Simulation summary

At the PBEsol level, gallium-site tin (Sn_Ga) in Ga-Al compound GaAl5 (space group P-6m2) (on 1 of 4 sublattice sites) shows a substitution energy of 0.54 eV.

According to r2SCAN+D3(BJ)-ATM, palladium-site selenium (Se_Pd) in NiAs-type palladium monotelluride (on 1 of 16 sublattice sites) has a substitution energy of 1.80 eV.

According to HSE06, copper-site gold (Au_Cu) in Gd-Ag-Cu compound GdAgCu4 (space group F-43m) (on 1 of 16 sublattice sites) has a substitution energy of -0.62 eV.

According to r2SCAN, indium-site hafnium (Hf_In) (next to 2 As and 2 Sb) in In3GaAs3Sb (space group Pm) (on 1 of 12 sublattice sites) (remark: doubtful) has a substitution energy of 0.44 eV.

At the vdW-DF-cx level, Se substituting for O in AgAlO2 (space group P63/mmc) (1 in 16) (remark: doubtful: it includes the strain energy of another functional's geometry) shows a substitution energy of 5.42 eV.

According to HSE06, indium-site thallium (Tl_In) (site 2 of 3) in silver copper indium telluride (Ag3CuIn4Te8) (space group P-4) (on 1 of 8 sublattice sites) (remark: doubtful: it includes the strain energy of another functional's geometry) has a substitution energy of 0.82 eV.

According to PBEsol, tantalum-site hafnium (Hf_Ta) in Ti-Ta-Mo compound TiTaMo2 (space group P4/mmm) (on 1 of 8 sublattice sites) has a substitution energy of 0.56 eV.

According to PET-MAD-S 1.6 (machine-learned potential), niobium-site tungsten (W_Nb) in zirconium titanium niobium nitride (Zr2Ti2NbN5) (space group R-3m) (on 1 of 4 sublattice sites) has a substitution energy of 2.65 eV.

At the MACE-MPA-0 (machine-learned potential) level, In substituting for Ta in C15 TaV2 (space group Fd-3m) (1 in 8) shows a substitution energy of 1.04 eV.

At the r2SCAN level, copper-site palladium (Pd_Cu) (next to 1 Ag, 1 Co and 10 Cu) in Co-Ag-Cu compound CoAgCu5 (space group P1) (on 1 of 20 sublattice sites) shows a substitution energy of -0.42 eV.

At the PBEsol level, lithium-site mercury (Hg_Li) in LiSbF6 (lithium antimony hexafluoride) (space group R-3) (on 1 of 4 sublattice sites) shows a substitution energy of 5.59 eV.

At the r2SCAN level, nitrogen-site oxygen (O_N) (next to 6 Ta) in Ta2NbCN2 (space group P3m1) (on 1 of 8 sublattice sites) shows a substitution energy of -1.71 eV.